| Formula | Space group | Theory | Result |
|---|---|---|---|
| Mo5Ge3 | No. 140 | r²SCAN | ρ_calc 9.64 g/cm^3; energy relative to competing phases 47 meV/atom; energy of cohesion 5.08 eV per atom; Fermi-level density of states 0.53 per eV per atom |
| CaV3O8 | No. 11 | r²SCANh | formation energy per atom -2.8 eV per atom |